Calculated properties

VMoSe3S (space group P3m1, no. 156), pressure: 1 GPa by DFT-LDA => Fermi-level density of states 0.563 states/eV per atom, spin polarization around the Fermi energy -14.16 %, highest spin magnetic moment among all atomic sites 0.305 μ_B
CuGaTi2Se6 (space group P4/mmm, no. 123) by DFT-LDA (remark: doubtful) => Fermi-level density of states 0.438 states/eV per atom
FeNbSe4 (space group Cm, no. 8) by PBE+D3(BJ) => Fermi-level density of states 0.321 states/eV per atom
SnGeTe2 (space group Pmn21, no. 31), pressure: 4 GPa by DFT (r2SCAN) => Fermi-level density of states 0.063 states/eV per atom
Ga2PSb (space group R-3m, no. 166) by DFT-LDA => Fermi-level density of states 0.421 states/eV per atom, mean Fermi speed 11.90 10⁵ m/s
ScAg4 (space group I4/m), at 6 GPa by DFT (PBEsol) => Fermi-level density of states 0.334 states/eV per atom
PdAuSn8 (space group C222), at 2 GPa by DFT (PBEsol) (remark: doubtful) => Fermi-level density of states 0.454 states/eV per atom
SnAl (space group P63/mmc) by r2SCAN+SOC (remark: doubtful) => Fermi-level density of states 0.385 states/eV per atom, mean Fermi speed 7.494 10⁵ m/s
PtNi2GaAl2 (space group Cmmm) by DFT (r2SCAN) => Fermi-level density of states 0.362 states/eV per atom
W2AlN (space group P63/mmc, no. 194), keeping the Ti2AlN lattice by PBEsol+SOC => Fermi-level density of states 0.805 states/eV per atom
RuNiGe2 (space group P21, no. 4), pressure: 8 GPa by DFT-LDA => Fermi-level density of states 0.149 states/eV per atom
Ni2Ag3Cu2Ga (space group Pmmm), -3% biaxial strain in the (001) plane by DFT (PBE) => Fermi-level density of states 0.307 states/eV per atom, strain energy per atom 9.256 meV/atom
Ti3Co3Ge2Si (space group P-62m) by DFT (PBE) => Fermi-level density of states 0.943 states/eV per atom, highest spin magnetic moment among all atomic sites 0.000 μ_B
rock-salt InN (space group Fm-3m, no. 225), strained +1.5% in shear between [110] and [001] by PW91 => Fermi-level density of states 0.012 states/eV per atom, strain energy per atom 1.056 meV/atom, stress in shear 1.745 GPa
ZrNbN2 (space group I41/amd) by DFT (r2SCAN) => Fermi-level density of states 0.433 states/eV per atom
PbSiGe2 (space group P3m1, no. 156) by TPSS => Fermi-level density of states 0.218 states/eV per atom, mean Fermi speed 4.305 10⁵ m/s
PbSiCSn (space group P3m1, no. 156) by DFT-LDA => Fermi-level density of states 0.321 states/eV per atom
CdFeBr4, 2D sheet, keeping the MnFeBr4 lattice by DFT (PBE) => Fermi-level density of states 0.766 states/eV per atom, spin polarization around the Fermi energy -100 %, highest spin magnetic moment among all atomic sites 3.451 μ_B
NbP (space group P-6m2) by r2SCAN+SOC => Fermi-level density of states 0.185 states/eV per atom, mean Fermi speed 3.754 10⁵ m/s
GeBiGaSe4 (space group I-4m2), at 2 GPa by DFT (PBE) => Fermi-level density of states 0.299 states/eV per atom
TiNbGe2 (space group Amm2, no. 38) by r2SCAN+SOC => Fermi-level density of states 0.394 states/eV per atom, mean Fermi speed 6.456 10⁵ m/s
Ir2TlPb2 (space group P-3m1, no. 164) by DFT (r2SCAN) => Fermi-level density of states 0.316 states/eV per atom
AlMn (space group Pm-3m, no. 221) by DFT (PBEsol) => Fermi-level density of states 1.075 states/eV per atom, mean Fermi speed 2.651 10⁵ m/s, spin polarization around the Fermi energy -85.19 %, highest spin magnetic moment among all atomic sites 1.849 μ_B; vs expt.: AlMn (τ, P4/mmm): ordered moment 1.94 μB (for Mn)
Mo (space group Im-3m, no. 229) by revPBE => Fermi-level density of states 0.608 states/eV per atom, mean Fermi speed 7.875 10⁵ m/s, Hill-averaged shear modulus GH 120.0 GPa, Young's modulus (Voigt–Reuss–Hill average) 312.1 GPa, elastic modulus C11 460.3 GPa, elastic modulus C12 160.2 GPa; vs expt.: shear modulus 117 GPa (297 K), Young's modulus 324 GPa (bcc), C11 455 GPa (single crystal), C12 172.4 GPa (single crystal, 298 K, adiabatic)